First-principles data

At the a dielectric-dependent hybrid+SOC level, β-Al1.25Ga0.75O3/β-Ga2O3 on β-Al0.75Ga1.25O3(001) (remark: this method failed a lab check: barrier for holes) shows an Ev(first layer) - Ev(second layer) of -0.194 eV.
According to HSE06+SOC, the zinc oxide/Mg₀.₀₆₂₅Cd₀.₂₅Zn₀.₆₈₇₅O heterojunction, (0001) orientation, at the in-plane lattice constant of ZnO (remark: this method failed a lab check: barrier for holes) has an Ev(first layer) - Ev(second layer) of -0.0428 eV.